Computed values

HSE06 with spin–orbit coupling gives p-type transport in sodium titanium oxide Na2TiO3 in C2/c, no. 15 a thermopower at 900 K for a doping level of 1e+18 cm⁻³ of 843 μV K⁻¹, a thermopower at 900 K for a doping level of 1e+19 cm⁻³ of 645 μV K⁻¹, a thermopower at 900 K for a doping level of 1e+20 cm⁻³ of 447 μV K⁻¹ and a thermopower at 900 K for a doping level of 1e+21 cm⁻³ of 256 μV K⁻¹.
HSE06 with spin–orbit coupling predicts that conduction electrons in platinum germanide Pt3Ge in I4/mcm, no. 140 has a thermopower at 900 K for a doping level of 1e+18 cm⁻³ of 23 μV K⁻¹, a thermopower at 900 K for a doping level of 1e+19 cm⁻³ of 22 μV K⁻¹, a thermopower at 900 K for a doping level of 1e+20 cm⁻³ of 11 μV K⁻¹ and a thermopower at 900 K for a doping level of 1e+21 cm⁻³ of -56 μV K⁻¹.
r2SCAN with spin–orbit coupling predicts that CuHg2BS4 in I-4, no. 82 (remark: The undoped crystal's own electrons and holes change the coefficient by 10 μV/K or more up to 10¹⁹ per cm³ at 600 K and up to 10²⁰ at 900 K, and the second set's often at heavier doping and lower temperature too. Those values, of which some even have their sign reversed, hang on the gap, and on giving electrons and holes the same relaxation time. r2SCAN usually makes a gap too narrow. HSE06 gives these bands a gap of 1.27 eV) has an undoped electrical conductivity over relaxation time at 300 K of 0.00033 ×10¹⁸ per Ω m s, an undoped electrical conductivity over relaxation time at 600 K of 0.074 ×10¹⁸ per Ω m s and an undoped electrical conductivity over relaxation time at 900 K of 0.58 ×10¹⁸ per Ω m s.
r2SCAN gives CaTaAsO6 in P-31c, no. 163 (temperature: 600 K) a median heat-carrier MFP of 12 nm, a median speed of heat-carrying phonons of 2.9 km/s and a median lifetime of the phonons responsible for heat conduction of 4.3 ps.
r2SCAN+rVV10 and r2SCAN gives YBiOS2 in P4/nmm, no. 129 a mean longitudinal optical phonon energy of 31 meV.
r2SCAN+rVV10 gives HfP2Se6 in R3 (remark: without LO-TO splitting) a maximum zone-center phonon frequency (no LO-TO splitting) of 503 cm-1.
r2SCAN+rVV10 predicts that the thallium thulium sulfide TlTmS2 in R-3m, no. 166 has an rms atomic displacement of thallium per Cartesian direction at 298 K of 0.148 angstrom, an rms atomic displacement of thulium per Cartesian direction at 298 K of 0.086 angstrom and an rms atomic displacement of sulfur per Cartesian direction at 298 K of 0.092 angstrom.
r2SCAN gives Sr2Fe2OSe2F2 in I4/mmm (at 600 K) a phonon frequency below which 50% of the heat is carried for a grain size of 100 nm of 76 cm-1 and a phonon frequency below which 90% of the heat is carried for a grain size of 100 nm of 232 cm-1.